Within PBEsol, a sheet of GeSe (+1.2% uniaxial strain along a shortest lattice vector) is found to have a lattice parameter along the a axis of 3.991 Å, a lattice constant b of 4.012 Å, an average nearest-neighbor distance of 2.500 Å, a thickness d from the bottommost to the topmost atom of 2.651 Å, a shortest Ge–X distance (X in the first shell) of 2.500 Å and a largest Ge–ligand distance in the first coordination shell of 2.689 Å.

Ge3N4 [I-43d] (+1.2% uniaxial strain along [110]) was studied in PBEsol, where its mass density equals 5.722 g/cm³, its average nearest-neighbor distance equals 1.850 Å, its shortest N–X distance (X in the first shell) equals 1.850 Å, its largest N–ligand distance in the first coordination shell equals 1.857 Å and its average transverse strain equals -0.318 %. As measured, unstrained Ge3N4 (hexagonal) has a density of 5.25 g/cm³ (powder, 298 K).